Computed values

crystal; symmetry; case; theory; electron affinity (EA) [eV]
BiSb7Te12; C2/m; (001) surface, ending in 8 Te over BiSb7, from the bulk band edges; r²SCAN+rVV10; 4.37